Formula	Case	Method	Remark	Result
a shorted capacitor of polar (Pca21) Hf0.5Zr0.5O2 (001) between Ti-ended TiN(111) electrodes	8 cation planes thick, ordered alloy, rock-salt TiN strained to fit the film, abrupt single-domain model, polarization counted from cubic fluorite, with 1/6 O added for each outermost cation at its top interface, polarized toward the top interface	r2SCAN+rVV10	not checked against measurements	zero-field surface-normal polarization of the local structure at mid-thickness (cubic fluorite taken as P = 0) 53.1 μC/cm2; relative change in out-of-plane lattice spacing from bulk to film center at the same in-plane lattice 0.1 %; mean out-of-plane polar cation–anion off-centring in the bulk material 0.29 Å
Al(001)/P4mm-PbZr₀.₅Ti₀.₅O₃(001)/Al(001) junction in short circuit	17 cation planes thick, ending in PbO, ordered alloy, fcc Al strained to fit the film, abrupt single-domain model	r2SCAN+rVV10	not checked against measurements; an electrode reconstructed	normal component of the zero-field polarisation for the structure at the film's mid-thickness 79.8 μC/cm2; D-field in the middle of the film 78.6 μC/cm2; relative change in out-of-plane lattice spacing from bulk to film center at the same in-plane lattice -0.4 %
FE HfO₂(111) (Pca2_1) between (111)-oriented aluminum plates with no voltage across them	single-domain film of 6 cation layers, sharp interfaces, fcc Al electrodes strained to the film lattice, P relative to cubic fluorite	r2SCAN+rVV10	not checked against measurements	zero-field surface-normal polarization of the local structure at mid-thickness (cubic fluorite taken as P = 0) 33.7 μC/cm2; D-field in the middle of the film 34.2 μC/cm2; relative change in out-of-plane lattice spacing from bulk to film center at the same in-plane lattice 0.0 %; mean out-of-plane polar cation–anion off-centring in the bulk material 0.17 Å
Pt(001)/P4mm-PbZr₀.₅Ti₀.₅O₃(001)/Pt(001) junction in short circuit	17 cation planes thick, ending in PbO, ordered alloy, fcc Pt strained to fit the film, abrupt single-domain model	r2SCAN+rVV10	not checked against measurements	normal component of the zero-field polarisation for the structure at the film's mid-thickness 82.0 μC/cm2; D-field in the middle of the film 81.2 μC/cm2; relative change in out-of-plane lattice spacing from bulk to film center at the same in-plane lattice -0.1 %; mean out-of-plane polar cation–anion off-centring in the bulk material 0.42 Å
IrAl(110)/wz-AlN(0001)/IrAl(110) stack in short circuit	thickness = 8 cation planes, misfit strain applied to the CsCl-type IrAl electrodes, abrupt interfaces and a single domain assumed	r2SCAN+rVV10	not checked against measurements; the electrode is strained by up to 5.8%	zero-field P_z of the mid-film structure (layered hexagonal reference) 135.3 μC/cm2; relative change in out-of-plane lattice spacing from bulk to film center at the same in-plane lattice 0.0 %
Ni(111)/w-AlN(0001)/Ni(111) capacitor in short circuit	monodomain ferroelectric 8 cation layers thick, fcc Ni constrained to its in-plane lattice, abrupt interfaces	r2SCAN+rVV10	not checked against measurements	zero-field P_z of the mid-film structure (layered hexagonal reference) 135.8 μC/cm2; D-field in the middle of the film 136.4 μC/cm2; relative change in out-of-plane lattice spacing from bulk to film center at the same in-plane lattice 0.1 %; mean out-of-plane polar cation–anion off-centring in the bulk material 0.59 Å
Pt(001)/P4mm-PbTiO₃(001)/Pt(001) junction in short circuit	25 cation planes thick, ending in TiO2, fcc Pt strained to fit the film, abrupt single-domain model	r2SCAN+rVV10	not checked against measurements	normal component of the zero-field polarisation for the structure at the film's mid-thickness 89.0 μC/cm2; D-field in the middle of the film 88.5 μC/cm2; relative change in out-of-plane lattice spacing from bulk to film center at the same in-plane lattice -0.3 %; mean out-of-plane polar cation–anion off-centring in the bulk material 0.41 Å
capacitor at V = 0 (film: wurtzite Al₀.₆₇Sc₀.₃₃N (0001), both electrodes: ZrN (111) with Zr termination)	8 cation layers, ordered alloy whose minority cations form zigzag chains, rocksalt ZrN pseudomorphic to the film, single ferroelectric domain, abrupt junctions	r2SCAN+rVV10	not checked against measurements	zero-field P_z of the mid-film structure (layered hexagonal reference) 104.0 μC/cm2; D-field in the middle of the film 102.7 μC/cm2; relative change in out-of-plane lattice spacing from bulk to film center at the same in-plane lattice -0.2 %; mean out-of-plane polar cation–anion off-centring in the bulk material 0.50 Å
ferroelectric o-phase (Pca21) Hf₀.₅Zr₀.₅O₂ (001) layer between two grounded W (110) contacts	film: ordered alloy of 8 cation planes, electrodes: bcc W strained to the film, interfaces: abrupt, single domain, P reference: cubic fluorite, added O at top interface: 1/6 per outermost cation, P direction: away from top interface	r2SCAN+rVV10	not checked against measurements	zero-field surface-normal polarization of the local structure at mid-thickness (cubic fluorite taken as P = 0) 58.9 μC/cm2; D-field in the middle of the film 59.7 μC/cm2; relative change in out-of-plane lattice spacing from bulk to film center at the same in-plane lattice -0.2 %; mean out-of-plane polar cation–anion off-centring in the bulk material 0.29 Å
a shorted capacitor of wurtzite Al0.67Sc0.33N (0001) between C-ended TaC(111) electrodes	8 cation planes thick, ordered alloy with zigzag chains of the rarer cation, rock-salt TaC strained to fit the film, abrupt single-domain model	r2SCAN+rVV10	not checked against measurements	zero-field P_z of the mid-film structure (layered hexagonal reference) 108.9 μC/cm2; D-field in the middle of the film 110.1 μC/cm2; relative change in out-of-plane lattice spacing from bulk to film center at the same in-plane lattice 0.2 %; mean out-of-plane polar cation–anion off-centring in the bulk material 0.50 Å
polar orthorhombic ZrO₂(001) thin film (space group Pca2_1) with cobalt-terminated CoSi₂(001) top and bottom electrodes shorted together	film thickness 8 cation planes, fluorite-structured CoSi₂ strained in-plane to match the film, atomically sharp interfaces, single-domain state, P measured from cubic fluorite	r2SCAN+rVV10	not checked against measurements	zero-field surface-normal polarization of the local structure at mid-thickness (cubic fluorite taken as P = 0) 69.8 μC/cm2; D-field in the middle of the film 72.9 μC/cm2; relative change in out-of-plane lattice spacing from bulk to film center at the same in-plane lattice -0.6 %; mean out-of-plane polar cation–anion off-centring in the bulk material 0.29 Å
capacitor at V = 0 (film: wurtzite AlN (0001), both electrodes: VN (111) with N termination)	8 cation layers, mismatch taken up by straining the rock-salt VN, abrupt interfaces, no domain walls	r2SCAN+rVV10	not checked against measurements; the electrode is strained by up to 5.6%; an electrode reconstructed	zero-field P_z of the mid-film structure (layered hexagonal reference) 136.5 μC/cm2; D-field in the middle of the film 137.8 μC/cm2; relative change in out-of-plane lattice spacing from bulk to film center at the same in-plane lattice 0.1 %
a shorted capacitor of wurtzite Ga0.67Sc0.33N (0001) between Ti(0001) electrodes	8 cation planes thick, ordered alloy with zigzag chains of the rarer cation, hcp Ti strained to fit the film, single domain	r2SCAN+rVV10	not checked against measurements; an electrode reconstructed; an interface reacted	zero-field P_z of the mid-film structure (layered hexagonal reference) 118.9 μC/cm2; D-field in the middle of the film 120.7 μC/cm2; relative change in out-of-plane lattice spacing from bulk to film center at the same in-plane lattice 0.1 %
shorted metal-ferroelectric-metal structure of Pca2_1 ZrO₂(001) with Ta-terminated TaN(111) as top and bottom electrodes	d = 8 cation planes, B1-phase TaN strained to be commensurate with the film, one domain, abrupt junctions, P referred to the cubic fluorite parent phase	r2SCAN+rVV10	not checked against measurements; an electrode reconstructed	zero-field surface-normal polarization of the local structure at mid-thickness (cubic fluorite taken as P = 0) 61.8 μC/cm2; D-field in the middle of the film 63.3 μC/cm2; relative change in out-of-plane lattice spacing from bulk to film center at the same in-plane lattice -0.4 %
a shorted capacitor of wurtzite AlN (0001) between CoAl(110) electrodes	8 cation planes thick, CsCl-type CoAl strained to fit the film, abrupt single-domain model	r2SCAN+rVV10	not checked against measurements	zero-field P_z of the mid-film structure (layered hexagonal reference) 136.6 μC/cm2; D-field in the middle of the film 137.9 μC/cm2; relative change in out-of-plane lattice spacing from bulk to film center at the same in-plane lattice 0.2 %; mean out-of-plane polar cation–anion off-centring in the bulk material 0.59 Å
ferroelectric o-phase (Pca21) Hf₀.₅Zr₀.₅O₂ (111) layer between two grounded Ru (0001) contacts	6 cation planes thick, ordered alloy, hcp Ru strained to fit the film, abrupt single-domain model, polarization counted from cubic fluorite, with 1/2 O added and 1/2 H added for each outermost cation at its top interface, polarized toward the top interface	r2SCAN+rVV10	not checked against measurements; the film became distorted at an interface	zero-field surface-normal polarization of the local structure at mid-thickness (cubic fluorite taken as P = 0) 43.0 μC/cm2; D-field in the middle of the film 45.0 μC/cm2; relative change in out-of-plane lattice spacing from bulk to film center at the same in-plane lattice -0.5 %; mean out-of-plane polar cation–anion off-centring in the bulk material 0.17 Å